LDA gives monoclinic IrRuRh3Pt2 (Cm) (remark: doubtful: it includes the strain energy of another functional's geometry) an excess enthalpy over a mechanical mixture of C2/m Ru2Rh3Pt2 and C2/m Ir2Rh3Pt2 of -4.831 meV per atom.